Calculated properties

Within r2SCAN+rVV10//rev-vdW-DF2, the reaction Rh(MeCp)(chd)* → Rh(chd)* + (MeCp)* on Rh(211) precovered with 7.9 O per nm² (1.78 nm² cell, chd: 1,3-cyclohexadiene) (remark: the same calculation in rev-vdW-DF2 missed its lab check on clean surfaces' barriers; the layer rearranges into a higher form than its reference, and a lower one may exist; an adsorbate's ring lies on the surface, and has nearly left its metal; the slab's lower magnetic state isn't used) is found to have an intrinsic activation energy of the surface step, from the adsorbed reactant of 0.25 eV.
the reaction HCl* → Cl* + H* on Ru/Si-terminated CsCl-type RuSi(110) precovered with 8.2 Cl per nm² (0.97 nm² cell) was studied in rev-vdW-DF2 (remark: this method missed its lab check on clean surfaces' barriers; the surface itself rearranges; the layer has a lower arrangement that the search missed; the layer rearranges into a higher form than its reference, and a lower one may exist; the search may have missed a lower arrangement of the layer), where its intrinsic activation energy of the surface step, from the adsorbed reactant equals 0.60 eV.
Within RPBE//rev-vdW-DF2, splitting of CHCCH* into co-products CHC* and CH* on the (100) face of iridium is found to have an intrinsic activation energy of the surface step, from the adsorbed reactant of 1.00 eV.
AlHCl2* dissociation to AlCl2* + H* on the RuAl(110) surface exposing both Al and Ru was studied in r2SCAN+rVV10//rev-vdW-DF2 (remark: the same calculation in rev-vdW-DF2 missed its lab check; the slab's lower magnetic state isn't used; the top lies below the separated reactants or products), where its intrinsic activation energy of the surface step, from the adsorbed reactant equals 0.04 eV and its apparent activation energy relative to the gas-phase reactant equals -3.26 eV.
cyclo[CCH<sub>2</sub>CH<sub>2</sub>CHCHCH<sub>2</sub>CH<sub>2</sub>CH]* → cyclo[CCH<sub>2</sub>CHCHCHCH<sub>2</sub>CH<sub>2</sub>CH]* + H* on Al/Cu-terminated θ-CuAl<sub>2</sub>(101) was studied in rev-vdW-DF2 (remark: this method missed its lab check), where its intrinsic activation energy of the surface step, from the adsorbed reactant equals 0.91 eV.
Within RPBE//rev-vdW-DF2, the loss of one O atom from adsorbed MoO<sub>2</sub>Cl<sub>2</sub> to the Mo(321) surface, leaving MoOCl<sub>2</sub>* and O*, at a boron precoverage of 16.2 atoms per nm² (1.11 nm² cell) (remark: it may split as it lands; the search may have missed a lower arrangement of the layer) is found to have an intrinsic activation energy of the surface step, from the adsorbed reactant of 1.40 eV.
acac ligand detachment from Ru(acac)3* to give Ru(acac)2* + acac* on Ru(10-15) with Al preadsorbed at 5.9 × 10¹⁴ atoms/cm² (1.69 nm² cell, acac: acetylacetonate) was studied in r2SCAN+rVV10//rev-vdW-DF2 (remark: the same calculation in rev-vdW-DF2 missed its lab check on clean surfaces' barriers; a lower path, on which other bonds change too, may exist), where its intrinsic activation energy of the surface step, from the adsorbed reactant equals 1.71 eV and its apparent activation energy relative to the gas-phase reactant equals -1.57 eV.
the reaction Si2Cl6* → 2 SiCl3* on Si-terminated NiSi2(111) precovered with 15.6 Si per nm² (1.15 nm² cell) was studied in RPBE//rev-vdW-DF2 (remark: a lower path, on which other bonds change too, may exist; only an estimate, as no saddle converged; further bonds break past the saddle; the reactant is unbound in this method, so this means little), where its intrinsic activation energy of the surface step, from the adsorbed reactant equals 2.95 eV.
Within rev-vdW-DF2, SiF<sub>3</sub>N(CH<sub>3</sub>)<sub>2</sub>* → N(CH<sub>3</sub>)<sub>2</sub>* + SiF<sub>3</sub>* on Co/Si-terminated CoSi<sub>2</sub>(110) (remark: this method missed its lab check; a lower path, on which other bonds change too, may exist) is found to have an intrinsic activation energy of the surface step, from the adsorbed reactant of 0.67 eV and an apparent activation energy relative to the gas-phase reactant of 0.09 eV.
Within RPBE//rev-vdW-DF2, the reaction Ni(tmeda)(C2H4)Cl* → Ni(tmeda)Cl* + C2H4* on Al-terminated NiAl(100) (tmeda: tetramethylethylenediamine) (remark: a bond is so stretched that an adsorbate may be little more than its pieces; an earlier saddle may be higher; further bonds break past the saddle; the top lies below the separated reactants or products) is found to have an intrinsic activation energy of the surface step, from the adsorbed reactant of -0.23 eV.
the reaction Al(N(CH3)2)(C2H5)2* → Al(N(CH3)2)(C2H5)* + C2H5* on Al-terminated D023-ZrAl3(110) was studied in r2SCAN+rVV10//rev-vdW-DF2 (remark: the same calculation in rev-vdW-DF2 missed its lab check), where its intrinsic activation energy of the surface step, from the adsorbed reactant equals 0.25 eV and its apparent activation energy relative to the gas-phase reactant equals -2.11 eV.
the bond-breaking step Mo(CO)4* → Mo(CO)3* + CO* on the Mo/Si-terminated (110) slab of tetragonal MoSi2 was studied in r2SCAN+rVV10//rev-vdW-DF2 (remark: the same calculation in rev-vdW-DF2 missed its lab check; a ligand is bound by another atom than usual), where its intrinsic activation energy of the surface step, from the adsorbed reactant equals 0.23 eV.
the reaction SiO* → O* + Si* on Si-terminated Mo3Si(110) precovered with 11.8 O per nm² (1.35 nm² cell) was studied in RPBE//rev-vdW-DF2 (remark: the surface itself rearranges; the layer rearranges into a higher form than its reference, and a lower one may exist; the layer has a lower arrangement that the search missed; the barrier may be too high, as the path starts above the reactants' lowest state; the saddle has no imaginary mode on a rigid slab), where its intrinsic activation energy of the surface step, from the adsorbed reactant equals 1.29 eV.
Within r2SCAN+rVV10//rev-vdW-DF2, the reaction Si2Cl6* → 2 SiCl3* on Si-terminated IrSi(011) (axes b < a < c) precovered with 5.1 F per nm² (1.57 nm² cell) (remark: the same calculation in rev-vdW-DF2 missed its lab check on clean surfaces' barriers; only an estimate, as no saddle converged) is found to have an intrinsic activation energy of the surface step, from the adsorbed reactant of 2.73 eV and an apparent activation energy relative to the gas-phase reactant of 2.05 eV.
Mo(PF<sub>3</sub>)<sub>5</sub>(ads) → Mo(PF<sub>3</sub>)<sub>4</sub>(ads) + PF<sub>3</sub>(ads) on Mo<sub>5</sub>Si<sub>3</sub>(110) with Si termination was studied in r2SCAN+rVV10//rev-vdW-DF2 (remark: the same calculation in rev-vdW-DF2 missed its lab check), where its intrinsic activation energy of the surface step, from the adsorbed reactant equals 0.62 eV.